Calculated properties

rhombohedral CuLaO₃, Al_Cu center, substitution level 1/8 by HSE06 → electronic DOS in a window of about ±0.4 eV centered on the Fermi energy 0.208 states/eV per atom
Bi₂Hf₄SbP (space group P3̄m1, No. 164) by WC → electronic DOS in a window of about ±0.4 eV centered on the Fermi energy 0.324 states/eV per atom
Pt₂BaAs₂ (space group I4/mmm, No. 139), V_Pt⁰ center (4-fold site), 30 atoms/cell by LDA → electronic DOS in a window of about ±0.4 eV centered on the Fermi energy 0.371 states/eV per atom
Au₅La (space group P6/mmm, No. 191), Zn_Au center (6-fold site), 10% Zn doping by r2SCAN → electronic DOS in a window of about ±0.4 eV centered on the Fermi energy 0.552 states/eV per atom
T′-La2CuO4 (space group I4/mmm), W substituting for La, 1 in 10 by HSE06 → electronic DOS in a window of about ±0.4 eV centered on the Fermi energy 0.064 states/eV per atom
BiSnLa₆ (space group P4/mmm, No. 123), V_La⁰ center (next to 4 Bi and 8 La), 32 atoms/cell by HSE06 → electronic DOS in a window of about ±0.4 eV centered on the Fermi energy 1.042 states/eV per atom
CuRhSe₄ (space group P2/m, No. 10) by TASK → electronic DOS in a window of about ±0.4 eV centered on the Fermi energy 0.201 states/eV per atom
Al₇In₆ (space group R3̄m, No. 166) by r2SCAN → electronic DOS in a window of about ±0.4 eV centered on the Fermi energy 0.390 states/eV per atom